| compound | space group | case | measured | theory | result |
|---|---|---|---|---|---|
| La<sub>2</sub>Cu<sub>2</sub>Ge<sub>2</sub>NH | P-4m2, No. 115 | - | - | DFT-r2SCAN | formation energy from the elements -0.7 eV per atom |
| Ca<sub>3</sub>Ga<sub>2</sub>Te<sub>2</sub>O<sub>12</sub> | I-42d, No. 122 | - | - | DFT-r2SCAN | calculated E<sub>g</sub> 2.3 eV |
| (001)-oriented Cs<sub>2</sub>MgCl<sub>4</sub> surface | I4/mmm, No. 139 | - | - | r2SCAN+rVV10 | ionisation energy 6.1 eV |
| NaLi<sub>3</sub>Mo<sub>6</sub>Se<sub>8</sub> | R-3, No. 148 | - | - | DFT-HSE06 | calculated E<sub>g</sub> 2.0 eV |
| SrCe(AsO<sub>4</sub>)<sub>2</sub> | I-4m2, No. 119 | - | - | DFT-HSE06 | calculated smallest direct band-gap energy E<sub>g</sub>,dir 3.09 eV |
| BaSrMgMoO6 | F-43m | - | - | DFT-r2SCAN | density ρ 5.72 g cm⁻³; E<sub>hull</sub> (compound itself excluded from the hull) 10 meV atom⁻¹; E<sub>coh</sub> 5.71 eV per atom |
| YScO3 | Pnma | (112) surface, against: GaAs | - | DFT-r2SCAN | ionisation potential from a semi-local functional 6.71 eV; depth of the conduction band minimum below the vacuum level in semilocal DFT 1.66 eV |
| (131)-oriented Zr<sub>4</sub>GeN<sub>2</sub> surface | Cmcm, No. 63 | - | - | DFT-r2SCAN | surface energy σ 1.7 J/m2 |
| NaMg4Nb4WRu2 | P4/mmm | - | - | DFT-r2SCAN | Wulff-shape surface energy Σγ_hkl A<sub>hkl</sub>/ΣA_hkl 0.85 J/m2; percentage area of the main crystallographic form in the equilibrium habit 65 %; particle flatness (Wulff model) 3.53; degree of elongation of the equilibrium particle shape 1; sphericity of the Wulff shape 0.70; nanoparticle formation energy (size 5 nm) 0.057 eV per atom |
| Bi8Se | P-3m1 | - | - | r2SCAN+rVV10 | formation energy from the elements 0.0 eV per atom |
| RbBiS<sub>2</sub> | R-3m, No. 166 | - | - | r2SCAN+rVV10 | magnetic moment 0.0 Bohr magnetons per atom |
| Pt<sub>4</sub>Si | R-3m, No. 166 | - | - | DFT-r2SCAN | calculated E<sub>g</sub> 0.0 eV |
| Fe<sub>4</sub>CoAs<sub>2</sub>Se<sub>2</sub> | Cm, No. 8 | - | - | DFT-r2SCAN | magnetic moment 1.5 Bohr magnetons per atom |
| Co<sub>7</sub>Ge | Pmm2, No. 25 | - | - | DFT-r2SCAN | atomic volume 11 Å³/atom |
| PbAl<sub>2</sub>O<sub>4</sub> | Cmcm, No. 63 | - | - | DFT-r2SCAN | formation energy from the elements -2.7 eV per atom |
| CsCa<sub>3</sub>O | Cmcm, No. 63 | - | - | DFT-r2SCAN | atomic volume 45 Å³/atom |
| (01-12)-oriented L1₁-ordered PtCu surface | - | - | - | DFT-r2SCAN | work function Φ 5.3 eV |
| Ca<sub>2</sub>Pd<sub>2</sub>Ge<sub>3</sub> | Cmcm, No. 63 | - | - | DFT-r2SCAN | magnetic moment 0.0 Bohr magnetons per atom |
| TaSeS | R3m, No. 160 | - | TaSeS (1T, P-3m1): band gap 0 eV (a metal, no gap) | r2SCAN+rVV10 | calculated E<sub>g</sub> 0.0 eV |
| Ca5ZnO6 | C2/m | - | - | DFT-r2SCAN | density ρ 3.83 g cm⁻³; E<sub>hull</sub> (compound itself excluded from the hull) 58 meV atom⁻¹; E<sub>coh</sub> 5.31 eV per atom |
| AgNi2SnTe2 | P63/mmc | - | - | DFT-r2SCAN | atomic volume 20 Å³/atom |
| Mg<sub>2</sub>NiMnO<sub>4</sub> | P4/mmm, No. 123 | - | - | r2SCAN+U | magnetic moment 0.0 Bohr magnetons per atom |
| Si<sub>2</sub>BAs | I-42d, No. 122 | - | - | DFT-r2SCAN | magnetic moment 0.0 Bohr magnetons per atom |
| ZrSi | Cmcm, No. 63 | - | - | DFT-r2SCAN | Wulff-shape surface energy Σγ_hkl A<sub>hkl</sub>/ΣA_hkl 1.32 J/m2; percentage area of the main crystallographic form in the equilibrium habit 53 %; particle flatness (Wulff model) 1.52; degree of elongation of the equilibrium particle shape 1.01; sphericity of the Wulff shape 0.84; nanoparticle formation energy (size 5 nm) -0.722 eV per atom |